First-principles data

* Ti4GeC2S (P-6m2): r²SCAN phonon-limited in-plane resistivity ρ_ab at 300 K 30.32 micro-ohm cm, dimensionless electron–phonon coupling λ_el-ph 0.417, average distance an electron travels between collisions at 300 K 5.800 nm
* AlCuNiZr (P63mc): r²SCAN phonon-limited in-plane resistivity ρ_ab at 300 K 36.50 micro-ohm cm, c-axis electron-phonon resistivity at 300 K 90.54 micro-ohm cm, dimensionless electron–phonon coupling λ_el-ph 0.409, average distance an electron travels between collisions at 300 K 4.336 nm
* AgBaGe (P4/nmm): GGA-PBEsol phonon-limited in-plane resistivity ρ_ab at 300 K 59.44 micro-ohm cm, c-axis electron-phonon resistivity at 300 K 418.5 micro-ohm cm, dimensionless electron–phonon coupling λ_el-ph 0.752, average distance an electron travels between collisions at 300 K 2.603 nm
* Au2ScMg (P63/mmc): r²SCAN phonon-limited in-plane resistivity ρ_ab at 300 K 22.55 micro-ohm cm, c-axis electron-phonon resistivity at 300 K 28.90 micro-ohm cm, dimensionless electron–phonon coupling λ_el-ph 0.378, average distance an electron travels between collisions at 300 K 5.889 nm